Computed values

r2SCAN+rVV10 gives the reaction HCl(g) → Cl(surface) + 1/2 H2(g) on initially bare InP(110), after adsorbing 5.4 Cl per nm² (1.47 nm² cell) (remark: this method missed its lab check on metals; a rebuilt layer, which a real surface needn't reach) a mean reaction energy (from zero up to this coverage) of -1.02 eV.

ωB97M-V//ωB97X-D3(BJ) gives the gas-phase dissociative ionization e⁻ + SnMe3Ph → SnMe2Ph⁺ + CH3 + 2 e⁻ (remark: not checked against measurements) a thermochemical threshold energy at 0 K of 9.07 eV.